First-principles data

According to rev-vdW-DF2//r2SCAN+rVV10, the reaction NH3(g) + CH3* → NH2* + CH4(g) (exchange with a surface group; the molecule's H atom bonds to the surface group's C atom, and the rest of the molecule stays on the surface) at a surface Ga atom on Al-substituted GaN(0001) (one Al at the closest equivalent top-layer position with no bond to the reaction site, surface otherwise H-covered) (H on three top atoms in four, a neighbouring Ga bears H, 1.05 nm² cell) (remark: not checked against measurements) has an adsorption energy before reaction (negative if bound) of -1.79 eV, a reaction energy (from the separated reactants to the separated products) of -0.78 eV and a reaction energy (from the separated reactants to the adsorbed products, before desorption) of -0.54 eV.
At the DLPNO-CCSD(T)/CBS//B3LYP-D4 plus ωB97M-V/SMD solvation level, the aqueous cleavage of the Si-O bond of Si(OSiH3)2(OH)-OH (a cluster model of SiO2) by F⁻ (3 further explicit waters, etchant at 1 mol/L, associative path) (remark: this method missed its lab check; the change with temperature is unreliable) shows a log10 of the Eyring rate per bond in s⁻¹ (80 °C, 1 mol/L of etchant) of -3.1.
At the rev-vdW-DF2 level, the surface reaction between MoO2Cl2* and BH2* giving MoO2Cl* and BH2Cl* on molybdenum (110) (remark: this method missed its lab check; no saddle was found on the path) shows an energy of the proposed path's top above the separately adsorbed reactants of 1.08 eV.
At the ωB97M-V//r2SCAN+rVV10 level, the reaction Zn* + 2 CH3OH(g) → Zn vacancy holding 2 H + Zn(OCH3)2(g) at a top Zn atom (originally bonded to 3 O) on bare (10-10) surface of wurtzite ZnO (1.34 nm² cell) (remark: r2SCAN+rVV10 missed its lab check on which materials etch) shows an overall reaction energy per atom removed of 0.95 eV.
According to HSE06 on r2SCAN+rVV10 geometries, monoclinic (P21/c) ZrO2 with Cd on 9.38% of the cation sites and compensating vacancies on 4.69% of the O sites (stress-free, one quasi-random Zr29Cd3O61 cell) (remark: not checked against measurements) has a calculated band gap (counting any defect levels) of 4.64 eV.
According to HSE06-D3(BJ)//r2SCAN+rVV10, the reaction MoO2Cl2 → MoO2Cl* + Cl* at a full inhibitor layer of ethanol (bound by EtOH + OH* → C2H5O* + H2O; 5.9 per nm²) on amorphous HfO2 surface with an OH density of 6.7 nm⁻² (1.19 nm² cell) (remark: not checked against measurements; one patch of a glass that a learned potential made) has a transition-state energy (relative to the separated reactants) of 0.32 eV, an activation barrier (from the adsorbed state) of 1.06 eV, a shift of the transition-state energy by the inhibitor (inhibited less uninhibited surface, each at its best site) of 2.16 eV and a reaction energy (from the separated reactants to the adsorbed products) of 0.26 eV.
According to PBEsol on HSE06 geometries, a missing Al atom in θ-aluminum(III) oxide [C2/m, No. 12] (charge +2, spin 3/2, on the Al site with 4 O at a mean 1.77 Å, about C1 symmetry, nucleus: O with 3 Al at 1.76 to 1.84 Å, 7.68 Å from the atom with the most spin) (remark: a lower, rearranged state exists; the state is in doubt; the ground state is unsure) has an isotropic ¹⁷O hyperfine coupling a of -2.46 MHz, an axial ¹⁷O hyperfine coupling b (A∥ = a + 2b) of -2.65 MHz, a quadrupole coupling eQVzz/h of ¹⁷O of 3.45 MHz and a net spin on the atom (in its Voronoi cell) of 0.047 electrons.
At the rev-vdW-DF2 level, the band of the symmetric N-H stretch of NH2 bonded to Si (one mode per cell) at the reacting site after the step N-H* + MoF6 → N-MoF5* + HF on β-phase Si3N4 (0001) surface with areal densities of 6.0 NH2/nm² and 6.0 NH/nm² (1.5 nm² cell) (remark: the product may have lower forms) shows a mean length of the stretching bonds of 1.022 Å.
At the PBE0-D3(BJ) level, the gas-phase reaction Y(NEt2)3 → Y(NEt2)2 + NEt2 (remark: not checked against measurements) shows a bond dissociation enthalpy at 298 K of 345.9 kJ/mol and a reaction entropy at 298 K and 1 bar of 216 J/(mol K).
According to PBEsol + spin-orbit coupling + Landauer transport, the bcc Ta(110) / L12 Al3Sc(111) junction (listed from the bottom up, matched at 23:6 surface cells, strained by up to 1.9%, each crystal's close-packed rows turned from the last one's by 9°) (remark: the same calculation in r2SCAN missed its lab check on sharp joins of pure metals; an idealized interface) has a specific resistance of 1.40 fΩ m², a mean electron reflection probability (incident from the lower Ta) of 77.8 %, a mean electron reflection probability (incident from the upper Al3Sc) of 29.8 % and a Landauer conductance per area of 0.3848 ×10¹⁵ S/m².
According to harmonic transition-state theory on r2SCAN+rVV10//rev-vdW-DF2, the reaction SiCl2N(CH3)2* → N(CH3)2* + SiCl2* on Si/Ti-terminated C54-TiSi2(131) (axes a < b < c) (remark: the same calculation in rev-vdW-DF2 missed its lab check on barriers) has a log10 of the forward rate constant in s⁻¹ (200 °C) of 2.7, a log10 of the forward rate constant in s⁻¹ (300 °C) of 4.6, a log10 of the forward rate constant in s⁻¹ (400 °C) of 5.9 and a log10 of the backward rate constant in s⁻¹ (300 °C, per site at unit coverages) of -2.4.
According to HISS, a Pt dopant on a Hf site in hafnium zirconate [Pc, No. 7] (net spin 1 μB at charge -1 and 0 μB at charge -2, in a metastable form at charge -2) (remark: the host also self-traps holes; such values missed their lab check) has a vertical emission energy if radiative (hole capture at charge -2) of 2.23 eV and a vertical photoionization energy (hole release from charge -1) of 5.30 eV.
At the r2SCAN+rVV10 level, the band of the rock of CH3 bonded to N (the 3rd highest in wavenumber of 4 such; one mode per cell) at the reacting site before the step O-H* + O-SiMe2(NMe2)* → (O)2SiMe2* + HNMe2 (earlier: SiMe2(NMe2)2 binds at O-H and loses NMe2 as HNMe2) on a-SiO2 (4.1 OH/nm²) (1.5 nm² cell) (remark: one small patch, and a learned potential made the glass) shows a share of the named motion in the band of 78 %.
According to r2SCAN+rVV10, the reaction SiH2Cl2(g) → SiHCl2* + H* (dissociative adsorption; SiHCl2 goes to the C atom and H to the Si atom) at an atom of a step's edge and a top atom bonded to it (bare C and bare Si) on bilayer-stepped 4H-SiC(0001), otherwise H-saturated (2.62 nm² cell) has a length of the new Si-C bond in the product of 1.90 Å and a length of the new H-Si bond in the product of 1.48 Å.
At the harmonic transition-state theory on rev-vdW-DF2 level, H atom transfer from adsorbed CHCHCHCHCH to the Si-terminated NbSi2(10-12) surface, leaving CHCHCHCCH* (remark: this method missed its lab check on barriers) shows a log10 of the forward rate constant in s⁻¹ (200 °C) of 6.4, a log10 of the forward rate constant in s⁻¹ (300 °C) of 7.6, a log10 of the forward rate constant in s⁻¹ (400 °C) of 8.4 and a log10 of the backward rate constant in s⁻¹ (300 °C, per site at unit coverages) of 3.2.
At the HSE06 level, a Cd substitutional in diamond (carbon) (in its lowest form at each charge) shows a transition level above the valence band top at a hydrostatic volume change of -1.5% (0/-1) of 2.565 eV, a transition level above the valence band top at a hydrostatic volume change of +1.5% (0/-1) of 2.527 eV, a transition level above the valence band top at -2% biaxial strain in the (001) plane in the most favourable orientation (0/-1) of 2.542 eV, a transition level above the valence band top at +2% biaxial strain in the (001) plane in the most favourable orientation (0/-1) of 2.199 eV and a transition level above the valence band top at -1% strain under uniaxial stress along [110] in the most favourable orientation (0/-1) of 2.475 eV.